First-principles data

formula & symmetry & method & valence-band hole effective mass within the ab plane [m_e] & hole mass parallel to the c-axis [m_e] \\
\hline
CuZnRhF6 & P42nm & r2SCAN & 41 & 40 \\